Computed values

When vanadium incorporated on the Sc sublattice in wolframite-type ScNbO₄ (1 in 4) is calculated with optPBE-vdW (remark: doubtful: it includes the strain energy of another functional's geometry), the substitution energy is 3.80 eV. When a neutral interstitial O atom in tetragonal LaCr₂Si₂C (space group No. 123) (24-atom cell) is calculated with GGA-PBEsol, the electronic DOS in a window of about ±0.4 eV centered on the Fermi energy is 0.675 states/eV per atom, the spin polarization near the Fermi level is 7.48 %, the net μ_spin per cell is 3.044 μB and the maximum site-projected spin moment is 0.503 μB.